With r2SCAN+rVV10, we obtain for the band of the Si-O stretch of O bonded to Hf and Si (mixed with the Hf-O stretch of O bonded to Hf and Si; one mode per cell) at the reacting site after the step O-SiMe3* + HfCl4 → O-HfCl3* + SiMe3Cl (earlier: SiMe3(NMe2) binds at O-H and loses NMe2 as HNMe2) on α-cristobalite SiO2(101) surface with 4.9 single silanol groups per nm² (1.6 nm² per periodic cell) (remark: the product may have lower forms) a mean length of the stretching bonds of 1.620 Å, a Cartesian force constant between the bond's two atoms (along the bond) of 23.4 eV/Å² and a share of the named motion in the band of 53 %.
Calculations on the band of the symmetric Si-N stretch of NH bonded to two Si (mixed with the rock of CH3 bonded to Si; symmetric Si-C stretch of CH3 bonded to Si; one mode per cell) at the reacting site after the step N-H* + SiMe3Cl → N-SiMe2Cl* + CH4 on (0001)-oriented β-Si3N4 with 6.0 NH2 and 6.0 NH surface species per nm² (1.5 nm² per periodic cell) with GGA-PBEsol (remark: the product may have lower forms) yield a mean length of the stretching bonds of 1.722 Å.